{"compound": "C interstitial at the asymmetric Σ27 (1 -4 1)/(-11 -4 5) grain boundary in bcc Mo (θ = 35.4°)", "system": "67 sites prescreened with a machine-learned potential, this one at rank 36 from the most stable, 0.79 solute atoms per square nanometre", "method": "r2SCAN", "remark": "not checked against measurements", "segregation energy from its most stable site in bulk Mo (negative if bound) [eV]": -0.98}